DFT results

At the LDA on r2SCAN+rVV10 geometries level, a slab model of the cubic HfO$_{2}$ (100) surface (Fm-3m, free-standing, 5 cation layers) (clean slab with symmetry constraints) (remark: not checked against measurements) shows a parent-crystal ΔE vs. bulk monoclinic (P21/c) of 166.0 meV per cation.
At the PBEsol on r2SCAN+rVV10 geometries level, a polar o-phase (Pca21) ZrO$_{2}$ (101) film with 8 layers of metal ions and vacuum on both sides (c as the polar axis, unpassivated) (remark: not checked against measurements) shows a parent-crystal ΔE vs. bulk monoclinic (P21/c) of 52.3 meV per cation.
At the r2SCAN+rVV10 level, an unsupported (110) nanosheet comprising 8 cationic layers of t-Hf$_{0.5}$Zr$_{0.5}$O$_{2}$ (P42/nmc) (clean slab, Hf and Zr on alternating planes, indexed to a 3.6 × 3.6 × 5.2 Å bulk cell) (remark: not checked against measurements) shows a parent-crystal ΔE vs. bulk monoclinic (P21/c) of 94.9 meV per cation.